Simulation summary

orthorhombic BaAs (Immm, No. 71) by r2SCAN+rVV10 -> electron density-of-states effective mass 0.75 mₑ, effective density of states in the conduction band at 300 K 1.6e+19 per cm³, energy separation between the two lowest conduction bands 0.71 eV, mh* 0.54 mₑ, density-of-states mass md* for holes 0.53 mₑ, effective density of states in the valence band at 300 K 9.6e+18 per cm³
Y3Ni7Cu2 (R-3m) by DFT-r2SCAN -> volume 14.3 A^3/atom
Fe2AlSi (P4/mmm) by DFT-r2SCAN -> E_form -0.23 eV/atom
monoclinic Ba6In2O (P21/c, No. 14) by DFT-r2SCAN -> O 2p orbital occupancy per atom 5.3, centre of gravity of the occupied O 2p states with respect to the Fermi energy -4.04 eV